Simulation summary

crystal  space group  case  theory  surface formation energy [J/m^2]
(201)-oriented Al6Co surface  Cmcm  spin-restricted  r²SCAN  1.08